Simulation summary

| formula | symmetry | case | method | remark | electron effective mass [m_0] | experiment |
|---|---|---|---|---|---|---|
| SnSi2O6 | C222 | -1.2% biaxial strain in the (001) plane | rev-vdW-DF2 | - | 0.59 | - |
| ordered Ba₀.₂Ca₀.₈Te₀.₆Se₀.₄ | Cm, monoclinic | (010) plane strained biaxially by -1.2% | HSE06 | doubtful | 0.37 | - |
| Sn4H6Cl10Si4 | P-1 | - | rVV10 | doubtful | 0.82 | - |
| FrLiHgTe₂ | I-4m2, tetragonal | - | PBEsol | - | 0.09 | - |
| ordered Mg₀.₂₅Cd₀.₇₅Se₀.₂₅Te₀.₇₅ | Amm2, orthorhombic | - | GAM | - | 0.09 | - |
| In2Ga3Al2P7 | R3m | +1.5% uniaxial strain along [1-100], other dimensions held | PBEsol | - | 0.12 | - |
| CsRhS₂ | R3m, rhombohedral | - | optB88-vdW | - | 0.54 | - |
| PtTe₂O₈ | C2/m, monoclinic | - | TM | - | 0.49 | - |
| ordered LiSn₀.₅Ge₀.₅Se₂ | Cm, monoclinic | with the lattice vectors of Li₂SnGeS₄ | HSE06 | - | 0.26 | - |
| H₈N₂ClF | F-43m, cubic | at p = 2.5 GPa | WC | - | 0.43 | - |
| Mg₄Nb₂O₉ | P321, trigonal | P321 ordering, 50% unlike pairs | r²SCAN | - | 2.84 | - |
| Ir₂SbAsS₂ | P2₁, monoclinic | - | PBEsol | - | 0.59 | - |
| C₁₄H₈S₆ | P2₁/c, monoclinic | at p = 3 GPa | r²SCAN+D3(BJ) | - | 1.69 | - |
| ordered inverse spinel zinc orthotitanate | - | (001) plane strained biaxially by +1.5% | r²SCAN | - | 1.66 | - |
| RbNa2AgO2 | I4/mmm | - | MS0 | doubtful | 0.74 | - |
| CdTiSO₆ | P-31c, trigonal | - | r²SCAN | - | 1.10 | - |
| AlBNP | C2/m, monoclinic | - | r²SCAN+rVV10 | - | 0.56 | - |
| S2As2O9 | P21/c | at 0.5 GPa | r²SCAN+D3(BJ) | doubtful: the result may have an error that comes from the set-up or the analysis | 1.69 | - |
| MgSnSb2O8 | C2/m | - | r²SCAN-L | - | 0.31 | - |
| CrBrI₂ | Cmcm, orthorhombic | - | rVV10 | not the ground state | 0.63 | - |
| Zr2PtS6 | C2/m | at 6 GPa | optB88-vdW | doubtful | 0.74 | - |
| Sn2OF2 | P42/nmc | - | LDA | - | 0.47 | - |
| Sr₂La₂ZnW₂O₁₂ | R-3, rhombohedral | - | OFR2 | doubtful | 2.13 | - |
| BeCdHgSe₃ | P3m1, trigonal | (0001) plane strained biaxially by -1% | MVS | - | 0.16 | - |
| cesium bismuth telluride (CsBi₄Te₆) | C2/m, monoclinic | (100) plane strained biaxially by +1% | HSE06 | - | 0.27 | - |
| LiLu₂NbO₆ | P2₁/c, monoclinic | (010) plane strained biaxially by +1.6% | r²SCAN | - | 1.45 | - |
| BaSrScFeO6 | F-43m | - | r²SCAN | - | 0.92 | - |
| BaCaSn2O6 | R32 | - | TASK | - | 0.34 | - |
| H₄MnO₂Cl₂ | C2/m, monoclinic | - | LDA+U | not the ground state | 0.43 | - |
| GeSc₂S₄ | Cmme, orthorhombic | - | LDA | - | 0.60 | - |
| orthorhombic barium titanate | - | - | TASK | - | 0.88 | BaTiO3 (phase not stated): electron mass 10 m_e (smallest effective mass, slightly oxygen-deficient) |
| BaAuSeF | P4/nmm | on the lattice of BaAgSeF | PBEsol | - | 0.20 | - |